Zr4VNi4P4 in I4/m was studied in DFT-r2SCAN, where its shear modulus equals 101 GPa, its Young's modulus E equals 258 GPa, its Poisson's ratio equals 0.27, its ρ equals 6.98 g/cm³, its bulk modulus equals 187 GPa and its universal anisotropic index equals 0.12.
Within DFT-r2SCAN, Sc4ZrIn3 in I4/mmm is found to have a shear modulus of 34.5 GPa, a Young's modulus E of 89.7 GPa, a Poisson's ratio of 0.30, a ρ of 5.67 g/cm³, a bulk modulus of 74.6 GPa and a universal anisotropic index of 2.9.